Formula	System	Functional	Remark	Result
Σ9 CSL boundary in fcc Ir (asymmetric tilt, (111)/(-1-15) planes, [1-10] axis)	-	r2SCAN + Landauer transport	this method missed its lab check	specific resistance 0.516 fΩ m²; mean electron reflection probability (incident from the (111) grain) 48.4 %; mean electron reflection probability (incident from the (-1-15) grain) 52.2 %; Landauer conductance per area 0.9744 ×10¹⁵ S/m²
contact between two (110) faces of MoSi2 in the C11b structure separated by 2.8 oxygen atoms per square nanometre	listed from the bottom up, close-packed rows parallel	LAK + Landauer transport	the same calculation in r2SCAN missed its lab check on sharp joins of pure metals; an idealized interface; sensitive to the cell, as the crystal has few channels	specific resistance 3.10 fΩ m²; mean electron reflection probability 24.4 %; Landauer conductance per area 0.07872 ×10¹⁵ S/m²
hcp Ru(0001) / 14.7 O atoms per nm² / CsCl-type NiAl(110) junction	listed from the bottom up, matched at 13:7 surface cells, strained by up to 1.1%, close-packed rows parallel	r2SCAN + Landauer transport	this method missed its lab check on sharp joins of pure metals; an idealized interface; a lower structure may exist	specific resistance 2.78 fΩ m²; mean electron reflection probability (incident from the lower Ru) 83.4 %; mean electron reflection probability (incident from the upper NiAl) 72.7 %; Landauer conductance per area 0.2810 ×10¹⁵ S/m²
the hcp Ru(0001) / 7 H atoms per nm² / hcp Ru(0001) junction	listed from the bottom up, close-packed rows parallel	r2SCAN + Landauer transport	this method missed its lab check on sharp joins of pure metals; an idealized interface	specific resistance 0.0736 fΩ m²; mean electron reflection probability 11.0 %; Landauer conductance per area 1.496 ×10¹⁵ S/m²